Calculated properties

DFT-LDA gives FeSi (F-43m) a largest local spin magnetic moment μ_spin of 0.000 Bohr magnetons.

DFT (PBEsol) predicts that Ti6PdSn (P3, no. 143) has a V/N of 16.4 Å3/atom.

PET-OMAD-S (machine-learned potential) gives Ag12CuIn3 (P4/mmm, no. 123) (+2.4% [110] uniaxial strain) a strain energy of 2.030 meV/atom and a σ (uniaxial, tension positive) of 1.376 GPa.

r2SCAN meta-GGA predicts that Cu2CoHfSe4 (I-42m, no. 121) has a net spin moment of 0.38 μ_B/atom.

DFT (PBEsol) gives HfTiMo2Si4 (Pmm2, no. 25) a V/N of 15.1 Å3/atom.

AM05 gives dicobalt nitride (Co2N) (Pbcn, no. 60) a density of states within about 0.4 eV of the Fermi energy of 1.042 states/eV per atom.

HSE06 hybrid DFT gives SnCdSeTe (R3m, no. 160) (remark: doubtful: it includes the strain energy of another functional's geometry) an E_form of -0.41 eV atom⁻¹.

PET-MAD-S 1.6 (machine-learned potential) predicts that NaAlS2 (R3m, no. 160) has a V/N of 19.7 Å3/atom.

DFT (PBEsol) predicts that Fe5CoRh2 (P4/mmm) has a net spin moment of 2.22 μ_B/atom.

DFT (PBEsol) gives VMn2Al5 (I4/mmm, no. 139) a V/N of 13.6 Å3/atom.

MACE-MPA-0 (machine-learned potential) predicts that NaCuMnSe2 (Cm) (+1.6% biaxial strain in the (001) plane) has a V/N of 21.9 Å3/atom.

DFT (PBEsol) predicts that Be2Zn3S5 (R3m, no. 160) (at a pressure of 10 GPa) has a conduction-band effective mass of 0.40 m0.

r2SCAN meta-GGA predicts that RbCoO2 (P63/mmc) has a V/N of 12.0 Å3/atom.

DFT (PBEsol) predicts that PdRu6 (R-3m, no. 166) has a bulk elastic modulus of 315 GPa.

r2SCAN meta-GGA predicts that Cs2KRbMg2Cd2Sb4 (Fmm2, no. 42) (+1.2% [100] uniaxial strain) has a conduction-band effective mass of 0.18 m0.

RS-DDH gives MgHg2STe2 (Cm) (at 2 GPa) a theoretical direct band gap of 0.876 eV.